Computed values

Task: estimate the harmonic transition-state theory on rev-vdW-DF2 result for HCOOH* → HCO* + OH* on CO/Mo(110) (CO precoverage = 10.7 nm⁻²) (in-plane cell area 1.12 nm²) (remark: this method missed its lab check on clean surfaces' barriers; the barrier may be too high, as the path starts above the reactants' lowest state; any barrier to entering the layer is left out).
Answer: base-10 logarithm of the reaction probability per incident gas molecule at 300 °C, if not blocked by the layer -5.6

Q: What does harmonic transition-state theory on r²SCAN+rVV10//rev-vdW-DF2 give for the step Ru(chd)(CO)₃* → Ru(cyclo[CH₂CHCHCHCHCH])(CO)₃* + H* on an Ru(101̄5) slab carrying 5.9 preadsorbed NH per nm² (1.69 nm² cell, chd: 1,3-cyclohexadiene) (remark: the same calculation in rev-vdW-DF2 missed its lab check on clean surfaces' barriers; the layer rearranges into a higher form than its reference, and a lower one may exist; the search may have missed a lower arrangement of the layer; DFT didn't follow the whole path; may be too fast, as any rise to the separated fragments isn't counted)?
A: The base-10 logarithm of the reaction probability per incident gas molecule at 300 °C, if not blocked by the layer is 0.0.